AlF₂H₂K (Pc) / r2SCAN+rVV10 / magnetic moment per atom 0.00 μ_B/atom
AuBr₂Se₆ (P1̄) / rev-vdW-DF2 / magnetic moment per atom 0.00 μ_B/atom
CaGaZn (Imm2) / r2SCAN / magnetic moment per atom 0.00 μ_B/atom
F₄Li₅O₂V (C2/m) / r2SCAN+U (remark: the magnetic order is undecided) / magnetic moment per atom 0.00 μ_B/atom
LiGeBr3 (R-3) / r2SCAN+rVV10 / magnetic moment per atom 0.00 μ_B/atom
CaIn2Te4 (I422) / r2SCAN+rVV10 / magnetic moment per atom 0.00 μ_B/atom
HfIn₂SiTe (P4/nmm) / r2SCAN+rVV10 / magnetic moment per atom 0.00 μ_B/atom
ordered Rb₀.₅Na₀.₅F (R3̄m) / r2SCAN+rVV10 / magnetic moment per atom 0.00 μ_B/atom
NaSnP (R3m) / r2SCAN+rVV10 / magnetic moment per atom 0.00 μ_B/atom
Na3YF6 (Pc) / r2SCAN / magnetic moment per atom 0.00 μ_B/atom
Hf₂Ru₃ScSi₃ (Amm2) / r2SCAN+rVV10 / magnetic moment per atom 0.00 μ_B/atom
K4PN3 (R3) / r2SCAN+rVV10 / magnetic moment per atom 0.00 μ_B/atom
Nb2Se (C2/m) / r2SCAN / magnetic moment per atom 0.00 μ_B/atom
NaI2O4F3 (C2/m) / r2SCAN / magnetic moment per atom 0.00 μ_B/atom
Au₃Sr₂Zn (Pmm2) / r2SCAN+rVV10 / magnetic moment per atom 0.00 μ_B/atom
SrLuInTe3 (C2/m) / HSE06 / magnetic moment per atom 0.00 μ_B/atom
Cd₅CsTl₄ (P3̄m1) / r2SCAN / magnetic moment per atom 0.00 μ_B/atom
Be₈Ni₄Sc (I4/mmm) / r2SCAN / magnetic moment per atom 0.00 μ_B/atom
InI2Cl (Cmcm) / r2SCAN+rVV10 / magnetic moment per atom 0.00 μ_B/atom
zinc carbodiimide (C2/c) / r2SCAN+D4 / magnetic moment per atom 0.00 μ_B/atom
HgTiO3 (C2/m) / r2SCAN+D4 / magnetic moment per atom 0.00 μ_B/atom
Cu6AlSn (Pmm2) / r2SCAN / magnetic moment per atom 0.00 μ_B/atom
H₄Li₃Pt₃ (P3̄m1) / r2SCAN / magnetic moment per atom 0.00 μ_B/atom
KGeBr2F (P21/m) / r2SCAN+rVV10 / magnetic moment per atom 0.00 μ_B/atom